DFT results

r2SCAN molecular dynamics run on Si(111), with one H on each top Si atom, after 5.2 exchanges per nm² of H for Cl, one impact of a neutral 50 eV Ar atom, incident along the normal, aimed at a point 0.1 Å from the highest Si atom, on a line that passes 0.10 Å from H 1.5 Å above the top and 0.10 Å from Si at the top, slab at 0 K, depths below the host's highest atom, negative above it (remark: one trajectory, not a mean) finished: E_kin of the projectile at 0.8 fs = 50.02 eV, E_kin of the projectile at 5 fs = 49.92 eV, E_kin of the projectile at 9.2 fs = 48.95 eV, E_kin of the projectile at 13.4 fs = 44.17 eV, E_kin of the projectile at 17.3 fs = 32.85 eV, E_kin of the projectile at 18.2 fs = 30.11 eV